According to r²SCAN+rVV10, Al-site Nb (NbAl) in zinc-blende AlSb (remark: the spin is unsure) has a local magnetic moment on the Nb atom in charge state -1, within its PAW sphere of 1.72 μB and a local magnetic moment on the Nb atom in charge state -2, within its PAW sphere of 1.16 μB.